First-principles data

free-standing (010) slab of polar orthorhombic (Pca21) HfO₂ with 6 cation layers, polar axis c, 2×1 cell, bare, doped with 2 La for Hf and 1 O vacancy per 53 Å² cell, dopants in the outermost cation layer at the face with the higher vacuum level before doping / r²SCAN+rVV10 (remark: this method missed its lab check; includes a lasting rearrangement of the host; includes the doped film's leaving its phase with the dopants in the middle) / energy change on moving La from the middle of the film to the given site (negative if favorable): -0.390 eV per La